Simulation summary

With ωB97M-V/SMD//B3LYP-D4 with no outer waters, we obtain for the aqueous species Cd(SO4)2(H2O)4²⁻ (octahedral, singlet, ligand bound by 2 sulfuryl O; ligand, in any protonation state: sulfate) a Cd–O (ligand sulfuryl) Wiberg bond order of 0.12 and a WBI for the Cd–O_water bond of 0.10. Calculations on a surface Co atom (bonded to H and 7 Si, and to B of the adsorbate; 0.4 Å below the adsorbate-free surface's top heavy atom) beside intact adsorbed BH3 on bare CoSi2(111), ending in a Si-Co-Si trilayer (coverage 0.91 per nm²) with PBEsol ΔSCF on r2SCAN+rVV10 geometries (remark: its lab check passed, but had no case like this; its calibration, in a metal, may not carry over) yield a BE(Co 2p3/2) relative to the Fermi edge with single-line experimental calibration of 778.53 eV. With LAK on r2SCAN geometries, we obtain for Se-doped Si (Fd-3m, 3.9×10²⁰ cm⁻³, 0.781 at.% substitutional Se) (periodic charge-neutral doping, pristine r2SCAN lattice constants, SOC not included) (remark: not checked against measurements; its carriers are neither clearly free nor bound) a computed mean energy of the in-gap dopant band (VBM = 0) of 1.01 eV, a computed low-energy edge of the impurity band in the forbidden gap, measured from the VB top of 0.71 eV, a computed maximum energy of the in-gap impurity band (IB), referenced to Ev of 1.11 eV, an electron filling of the in-gap dopant band of 96 %, a Se character of the in-gap impurity band of 14 % and a proportion of the impurity-induced gap states on the selenium atom's nearest neighbours of 37 %. With HSE06 on r2SCAN geometries, we obtain for an O atom (bonded to 2 In and 2 Zn; 2.58 Å from the defect) at an O vacancy (charge +2; the missing O was bonded to 1 In, 1 Ga and 2 Zn; nearest metals Zn at 2.6 Å, In at 2.6 Å, Ga at 2.7 Å, Zn at 2.8 Å and Ga at 3.2 Å) in a-InGaZnO (In:Ga:Zn = 1:1:4) (remark: such values missed their lab check; a learned potential made the glass) a ¹⁷O quadrupolar coupling constant C_Q of -3.20 MHz. Calculations on a zirconium–arsenic defect pair (Zr_Si–As_Si) in alpha-quartz O2Si (charge 0, spin 1/2, about C1 symmetry, nucleus: As with 4 O at 1.72 to 1.86 Å, part of the defect and with the most spin) with DD-PBE0 on HSE06 geometries (remark: this charge is never the stable one; the isotropic part lacks core polarization) yield a Fermi contact hyperfine constant of ⁷⁵As of 4154 MHz and a ⁷⁵As anisotropic HFCC (A∥ − A_iso)/2 of 117 MHz. Calculations on the formation of Al(CH3)2* and CH3* from Al(CH3)3* on the (10-15) facet of Ru already carrying 7.4 CH3* per nm² (supercell area of 1.35 nm²) with r2SCAN+rVV10//rev-vdW-DF2 (remark: the same calculation in rev-vdW-DF2 missed its lab check on clean surfaces' barriers; a bond is so stretched that an adsorbate may be little more than its pieces; the layer rearranges into a higher form than its reference, and a lower one may exist; an adsorbed state may be short-lived) yield a reaction barrier measured from the adsorbed reactant of 0.33 eV. Calculations on the reaction 1/2 I2(g) → I(surface) on Si(111)(2×2) + 1.3 I/nm², adsorbed on the bare adatom–rest-atom surface (1.53 nm² supercell) with r2SCAN+rVV10 (remark: this method missed its lab check on metals; a rebuilt layer, which a real surface needn't reach) yield a coverage-averaged reaction energy, 0 → this coverage of -2.14 eV. With r2SCAN molecular dynamics, we obtain for the recoil ejection of Cl from the surface of OH-terminated a-Al2O3, reconstructed, then dosed with HCl at 3.6 nm⁻² (kick along the outward normal to the Cl atom, which has no covalent bonds to the surface and is outermost, 1.11 nm² cell at 0 K, one trajectory after a recoil of 6.957 eV) (remark: a learned potential made the glass) a strongest attractive force pulling the chlorine atom back towards the surface of 1.37 eV/Å, a height gained by the chlorine atom at the force maximum of 1.22 Å, a polar angle of the outgoing velocity as the Cl comes free of 18 deg, a kinetic energy of the outgoing chlorine atom transverse to the surface normal as it comes free of 0.25 eV, an Ek(slab) when the Cl gets clear of the surface of 0.20 eV and a maximum substrate atom displacement at the moment of Cl escape of 1.09 Å.